We ran r2SCAN on orthorhombic Ba-Eu-Au compound BaEuAu2 (Pmn21) and found that its DOS at the Fermi level is 0.66 per eV per atom.